DFT results

compound; symmetry; case; functional; remark; result
HfZrSiO₆; No. 3; P = 2 GPa; optB88-vdW; doubtful; hole effective mass m_h* harmonically averaged over directions 2.342 m_e
GaInO₃; No. 8; +3% equibiaxial strain in (100); PBE; doubtful; hole effective mass m_h* harmonically averaged over directions 2.378 m_e
Sn₂Li₂O₅; No. 37; -; PBEsol; doubtful; hole effective mass m_h* harmonically averaged over directions 3.394 m_e
TaYO₄; No. 12; -; LDA; doubtful; hole effective mass m_h* harmonically averaged over directions 8.882 m_e
ordered LiTa₀.₅Nb₀.₅O₃; No. 146; -; PBE; -; hole effective mass m_h* harmonically averaged over directions 2.120 m_e
CdZnSi2O6; R3; -; PBE; doubtful; hole effective mass m_h* harmonically averaged over directions 2.132 m_e
Zr3SiO8; P2/m; on the lattice of Sn3SiO8; PBEsol; -; hole effective mass m_h* harmonically averaged over directions 2.035 m_e
Cs4SnGeBr12; R-3m; +2.25% shear strain between [1-100] and [0001]; PBEsol; doubtful; hole effective mass m_h* harmonically averaged over directions 1.222 m_e
NbScSr₂O₆; No. 87; under uniaxial strain of +3% in the [100] direction, other dimensions fixed; r2SCAN; doubtful; hole effective mass m_h* harmonically averaged over directions 1.975 m_e
CuSbCl4; P2/m; -; PBE+D3(BJ); doubtful; hole effective mass m_h* harmonically averaged over directions 3.132 m_e
monoclinic HfO2; P21/c; -4.5% biaxial strain in the (010) plane, other dimensions held; PBE; -; "hole effective mass m_h* harmonically averaged over directions 1.074 m_e; ⟨σ_∥⟩ (tension positive) -18.34 GPa"
ordered In₀.₂Ga₀.₄Al₀.₄P; No. 160; -; PBE; -; hole effective mass m_h* harmonically averaged over directions 0.297 m_e
ordered InGa₀.₅Al₀.₅O₃; No. 8; -2.4% equibiaxial strain in (100); PBEsol; doubtful; hole effective mass m_h* harmonically averaged over directions 1.649 m_e
ordered CdGe₀.₅Si₀.₅N₂; No. 4; -; PBE+D3(BJ); -; hole effective mass m_h* harmonically averaged over directions 1.132 m_e
layered NbLiO₂; -; P = 3 GPa; PBE+SOC; -; hole effective mass m_h* harmonically averaged over directions 0.667 m_e
VTa₃S₁₀; No. 6; -; PBEsol; -; hole effective mass m_h* harmonically averaged over directions 1.538 m_e